Computed values

Task: estimate the r2SCAN result for a Zn atom (bonded to 4 O; 3.59 Å from the defect) at an O vacancy holding one H (charge +1; as H on metal; the missing O was bonded to 2 Ga and 1 Zn; nearest metals Ga at 1.8 Å, Zn at 2.0 Å, Ga at 2.7 Å, Zn at 3.1 Å and Zn at 3.6 Å) in underdense amorphous InGaZnO4 of density 5.24 g/cm³ (remark: not checked against measurements; a learned potential made the glass; without the cell's charged background, about 0.2 eV higher per unit of positive charge; with the core hole its sign may differ).
Answer: initial-state Zn 1s core-level shift (CLS) from the mean Zn binding energy in the defect-free film 0.13 eV and initial-state chemical shift of the Zn 1s XPS binding energy from the same atom's defect-free value 0.17 eV